low-density a-InGaZnO4 (ρ = 5.53 g/cm³), H atom (neighbours In at 1.97 Å (which has 4 O), In at 1.98 Å (5 O), In at 2.40 Å (4 O); nearest O at 2.43 and 2.50 Å) at an O vacancy holding one H (charge 0; as H on metal; the missing O was bonded to 3 In and 1 Zn; nearest metals In at 1.8 Å, Zn at 2.2 Å, In at 2.5 Å, In at 2.7 Å and In at 2.8 Å) | DFT-r2SCAN (remark: a learned potential made the glass; it may ionize in a larger cell; this form is never the stable one in HSE06) | atomic s spin population ρs in the PAW sphere 0.018 electrons